First-principles data

Crystal, Symmetry, System, Theory, Result
VGaO₄(110) slab, Cmcm, 13.8 Å slab, SOGGA, E_vac − E_CBM 3.69 eV
MoCu₂Cl₆, R3, "two-dimensional crystal, thickness 1 layer", r²SCAN+D3(BJ), density of states within about 0.2 eV of the Fermi energy 0.574 states/eV per atom; near-EF spin polarization 99.99 %; maximum spin magnetic moment on a single atom 1.816 μB
Ag7Cu, I4/mmm, "neutral Cu vacancy, 32-atom cell", hybrid DFT (HSE06), density of states within about 0.4 eV of the Fermi energy 0.238 states/eV per atom
Nb₄Ta₂CN₅(100) slab, C2/m, 5.6 Å slab, DFT (PBEsol), computed band gap 0.00 eV